{"compound": "CaAu₃In₃", "space_group": "#59", "method": "DFT-r2SCAN", "states at Fermi level with spin-orbit coupling [per eV per atom]": 0.32}
{"compound": "Y₆Ge₂AsTe₃", "space_group": "#12", "method": "r2SCAN+rVV10", "states at Fermi level with spin-orbit coupling [per eV per atom]": 0.20}
{"compound": "Y2SnGe", "space_group": "P21/m", "method": "DFT-r2SCAN", "states at Fermi level with spin-orbit coupling [per eV per atom]": 0.45}
{"compound": "CsPaTe₂", "space_group": "#166", "method": "r2SCAN+rVV10", "states at Fermi level with spin-orbit coupling [per eV per atom]": 0.50}
{"compound": "Hf4C2Se", "space_group": "R-3m", "method": "DFT-r2SCAN", "states at Fermi level with spin-orbit coupling [per eV per atom]": 0.29}
{"compound": "Ca2Au6Al3", "space_group": "R-3c", "method": "DFT-r2SCAN", "states at Fermi level with spin-orbit coupling [per eV per atom]": 0.35}
{"compound": "Pd₅Cu₅Au₂", "space_group": "#12", "method": "DFT-r2SCAN", "states at Fermi level with spin-orbit coupling [per eV per atom]": 0.39}
{"compound": "Ca₃Ir₂As₄", "space_group": "#12", "method": "DFT-r2SCAN", "states at Fermi level with spin-orbit coupling [per eV per atom]": 0.39}
{"compound": "WRh₄Ir₂", "space_group": "#12", "method": "DFT-r2SCAN", "states at Fermi level with spin-orbit coupling [per eV per atom]": 0.89, "cohesive energy with spin-orbit coupling [eV/atom]": 6.08}
{"compound": "MgAu₁₄Ge", "space_group": "#38", "method": "DFT-r2SCAN", "states at Fermi level with spin-orbit coupling [per eV per atom]": 0.35}
{"compound": "SrPtSn₂", "space_group": "#63", "method": "DFT-r2SCAN", "states at Fermi level with spin-orbit coupling [per eV per atom]": 0.40}
{"compound": "YbPdZn", "space_group": "#62", "method": "DFT-r2SCAN", "states at Fermi level with spin-orbit coupling [per eV per atom]": 1.49}